compound  space group  method  remark  formation energy [eV per atom]
MgPbS2  R3m  DFT-PBEsol  -  -0.81
ZrV2IrSi4  Pm  PET-OMat-S (machine-learned potential)  -  -0.45
HfZrMoN3  P3m1  optB88-vdW  doubtful: it includes the strain energy of another functional's geometry  -1.38
RbVNiO6  Imma  DFT-r2SCAN  doubtful: it includes the strain energy of another functional's geometry  -1.35
Ge2Sb4Se3Te5  R3m  PET-MAD-S 1.6 (machine-learned potential)  doubtful: it includes the strain energy of another functional's geometry  -0.14
V2GeSn  R3m  DFT-PBE  -  0.45
Ga2Al3Sb2As3  R3m  DFT-PBE  -  -0.29
Mn6IrNiN2  P4/mmm  DFT-PBE  -  -0.07
BaPbTi2O6  Pmm2  DFT-PBEsol  -  -2.82
Al7PAs6  R3  DFT-PBEsol  -  -0.46
TiSn3S4Se4  C2/m  DFT (LDA)  -  -0.62
InGa2AlAs4  Cm  DFT (LDA)  -  -0.31
ilmenite-type ZnSnO3  R-3  DFT-PBE  doubtful: it includes the strain energy of another functional's geometry  -1.49
GeInSbSe4  I-4m2  DFT-PBE  doubtful: it includes the strain energy of another functional's geometry  -0.23
NbZr3O8  P-4m2  MACE-MPA-0 (machine-learned potential)  -  -3.23
Ba3HfTi2O9  Amm2  DFT-PBE  -  -3.21